DFT results

At the rev-vdW-DF2 level, Al(N(CH3)2)F2 adsorbed on Al/Ni-terminated NiAl(110) shows a shortest Al–Ni bond length between adsorbate and surface of 2.35 angstrom, a shortest bond between an Al atom of the adsorbate and an Al atom of the surface of 2.85 angstrom, a shortest N–Al bond length between adsorbate and surface of 2.04 angstrom, a shortest F–Al bond length between adsorbate and surface of 1.92 angstrom, a r(Al–N) within the adsorbate of 1.95 angstrom and a r(C–N) within the adsorbate of 1.48 angstrom.